## B2 iron monosilicide (110) surface, 9.7 Å film
HSE06 hybrid DFT results
calculated E_gap: 0.00 eV
measured: bulk FeSi (phase not stated): band gap = 0.05 eV (100 to 170 K, transport gap from intrinsic conductivity, intrinsic conductivity Arrhenius fit)

## Ba2 O1 S1 (space group P4̄m2)
WC results
remark: doubtful: it includes the strain energy of another functional's geometry
energy relative to the composition-weighted average of BaO and BaS in their F4̄3m forms: 47.70 meV per atom

## intermetallic Pt₆AuIn (space group P4/mmm), neutral point defect Pt_{In}, 32-atom cell, from the pure elements
PET-OMat-S (machine-learned potential) results
formation energy: 1.36 eV

## Fe5B2Si (space group I4/mcm), Pt substituting for Si, 1 in 4
r2SCAN meta-GGA results
substitution energy E_sub: 1.88 eV

## trinickel silicide (100) surface (space group I4/mmm), 5.2 Å film
r2SCAN+rVV10 results
electronic DOS in a window of about ±0.2 eV centered on the Fermi energy: 1.142 states/eV per atom

## S2 Se2 V1 W1 (space group P1)
rev-vdW-DF2 results
electronic DOS in a window of about ±0.4 eV centered on the Fermi energy: 0.546 states/eV per atom

## As5 In6 Sb1 (space group P1̄), neutral point defect In_{As} (site 2 of 3), 24-atom cell
HSE06 hybrid DFT results
electronic DOS in a window of about ±0.4 eV centered on the Fermi energy: 0.344 states/eV per atom

## Mg4PdAl (space group I422), (100) surface, 10.1 Å film
MS-B86bl results
surface formation energy: 0.92 J m⁻²

## intermetallic Pt₂AuCu (112̄0) surface (space group P6₃/mmc), 6.9 Å film
r2SCAN meta-GGA results
remark: doubtful
electronic DOS in a window of about ±0.2 eV centered on the Fermi energy: 0.563 states/eV per atom

## Fr2NiO2 (space group I4/mmm), F substituting for O, 1 in 10
DFT (PBEsol) results
total magnetic moment per cell: 9 Bohr magnetons
maximum spin magnetic moment on a single atom: 1.180 Bohr magnetons

## intermetallic CaPtGa₂ (010) surface (space group Cmcm), 15.1 Å film
rMS-RPBEl results
work function Φ: 2.60 eV

## Sc2SbSe (space group Pmmn), (001) surface, 20.7 Å film
r2SCAN meta-GGA results
electronic DOS in a window of about ±0.2 eV centered on the Fermi energy: 0.481 states/eV per atom

## intermetallic NiAgCu₂ (112̄0) surface (space group R3m), 5.3 Å film
HSE06 hybrid DFT results
calculated E_gap: 0.00 eV

## intermetallic Ba₂Au₄ZnGa₃ (space group C222), point defect Si_{Ga} (4-fold site), 1 in 9
optPBE-vdW results
electronic DOS in a window of about ±0.4 eV centered on the Fermi energy: 0.497 states/eV per atom

## Hf5ZrCo2 (space group Cm)
r2SCAN+rVV10 results
V/N: 19.0 Å^3/atom

## intermetallic Y₂PtAl (space group P4/mmm)
HSE06 hybrid DFT results
electronic DOS in a window of about ±0.2 eV centered on the Fermi energy: 0.330 states/eV per atom
mean carrier speed at the Fermi energy: 6.220 10⁵ m/s